{"compound": "BaLaTi2O5", "space_group": "P4/mmm", "system": "neutral native La interstitial (La_i), 36-atom host supercell", "method": "r2SCAN", "largest displacement of a host atom [Å]": 1.248}
{"compound": "Ca2IrPd3Ga4", "space_group": "P-4m2", "system": "neutral Ir interstitial, 30-atom cell", "method": "r2SCAN", "largest displacement of a host atom [Å]": 2.382}